Computed values

Task: estimate the optB88-vdW result for Hg$_2$V$_2$O$_7$ in #12.
Answer: effective mass of electrons 1.14 m_0